Calculated properties

| Formula | Symmetry | Case | Method | Remark | Result | lab value |
|---|---|---|---|---|---|---|
| indium trichloride | - | isolated sheet, at the lattice parameters of InBr₃ | HLE17 | doubtful | directionally averaged hole effective mass (harmonic mean) 7.776 m_0 | - |
| CeGd₂In₃ | P4/mmm, no. 123 | - | HISS | - | calculated electronic band gap 0.00 eV | - |
| Hf₅C₄O | R-3m, no. 166 | -3% strain applied along the [11-20] axis | r²SCAN | - | cell parameter along the c axis 40.23 Å; density 13.02 g/cm³; average nearest-neighbor distance ⟨dNN⟩ 2.249 Å; minimum first-shell coordination distance d_min of Hf 2.195 Å; longest Hf bond length in the first coordination shell 2.395 Å; ⟨ε⊥⟩ 0.637 % | - |
| VNi₅ | Cmmm, no. 65 | +1.5% strain applied along the [001] axis | MEAM (force field) | doubtful: it relaxed to a cell whose proportions differ from the given one's by over 8% | E_strained − E_unstrained 2.353 meV atom⁻¹; σ (uniaxial, tension positive) 3.775 GPa | - |
| MgZn₂SSe₂ | P3m1, no. 156 | - | BEEF-vdW | - | ΔHf -0.73 eV atom⁻¹ | - |
| Cu2AlGaSSe3 | P1 | - | r²SCAN | - | mean atomic volume 20.8 Å³ per atom | - |
| NiSiP₂ | R3m, no. 160 | - | WC | - | density of states within about 0.4 eV of the Fermi energy 0.399 states/eV per atom | - |
| TiZr₃C₃ | R3m, no. 160 | at the lattice parameters of TiNb₃C₃ | PBEsol | - | density of states within about 0.2 eV of the Fermi energy 0.289 states/eV per atom | - |
| InGaAsSb | P4/mmm, no. 123 | - | HSE06 | - | mean atomic volume 23.5 Å³ per atom | - |
| B2 lead monosulfide | - | - | r²SCAN | - | a 3.637 Å; density 8.261 g/cm³; average nearest-neighbor distance ⟨dNN⟩ 3.149 Å; minimum first-shell coordination distance d_min of S 3.149 Å; longest S bond length in the first coordination shell 3.149 Å | PbS (cubic, Fm-3m): density = 7500 kg/m³ (299 K) |
| HfVO₄ | C2/m, no. 12 | biaxial ε∥ = +0.8%, (001) plane | HSE06 | - | calculated electronic band gap 3.10 eV | - |
| Pt₆AgAu | P4/mmm, no. 123 | biaxial ε∥ = -3%, (001) plane | r²SCAN | doubtful | E_strained − E_unstrained 21.61 meV atom⁻¹ | - |
| ZrTi₄Se₁₀ | P-3m1, no. 164 | - | r²SCAN | doubtful: it includes the strain energy of another functional's geometry | ΔHf -1.33 eV atom⁻¹ | - |
| Mn₃Sn | P6₃/mmc, no. 194 | pressurized to 6 GPa | PBEsol | - | a 5.307 Å; cell parameter along the c axis 4.207 Å; density 9.178 g/cm³; average nearest-neighbor distance ⟨dNN⟩ 2.477 Å; minimum first-shell coordination distance d_min of Sn 2.657 Å; longest Sn bond length in the first coordination shell 2.685 Å | - |
| MnVSe₃ | P2₁/m, no. 11 | +2.25% equibiaxial strain in (001), other strain components zero | HSE06 | - | calculated electronic band gap 0.00 eV | - |
| wurtzite boron monophosphide | - | [1-100]–[11-20] shear strain: +6.75% | PBE0-1/3 | - | calculated electronic band gap 2.07 eV | unstrained BP (zinc blende, F-43m): band gap = 2.0 eV |
| CoRu₂Sb | Fm-3m, no. 225 | - | r²SCAN | - | ΔHf 0.05 eV atom⁻¹ | - |
| Ca₅MgTe₅S | Cm, no. 8 | biaxial ε∥ = -1.5%, (100) plane | GW (G0W0 from r²SCAN) | - | calculated minimum vertical band gap 3.615 eV | - |
| Fe₄Ni₃ | I4/mmm, no. 139 | -1.2% strain applied along the [001] axis | r²SCAN | - | a 2.502 Å; cell parameter along the c axis 25.17 Å; density 8.420 g/cm³; average nearest-neighbor distance ⟨dNN⟩ 2.484 Å; minimum first-shell coordination distance d_min of Ni 2.458 Å; longest Ni bond length in the first coordination shell 2.502 Å | - |
| TaW₃S₇Te | P3m1, no. 156 | +3% strain applied along the [11-20] axis | r²SCAN+D3(BJ) | - | mean atomic volume 19.5 Å³ per atom | - |
| Ba6Ni5O15 | R32 | +1% biaxial strain in the (10-10) plane | PBEsol | - | maximum local spin moment 1.479 μ_B; E_strained − E_unstrained 1.581 meV atom⁻¹; mean in-plane stress σ∥ (positive = tensile) 2.067 GPa | - |
| C₁₆H₈Se₃ | P2₁2₁2₁, no. 19 | - | vdW-DF-cx | doubtful: it includes the strain energy of another functional's geometry | ΔHf 0.18 eV atom⁻¹ | - |
| Ti₂Te | P6₃/mmc, no. 194 | - | PBEsol | - | bulk elastic modulus 104 GPa | - |
| Ta₂SiGe₃ | C2, no. 5 | - | PET-OMAD-S (machine-learned potential) | - | lowest zone-centre optic mode frequency (negative when imaginary) 111.4 cm^-1 | - |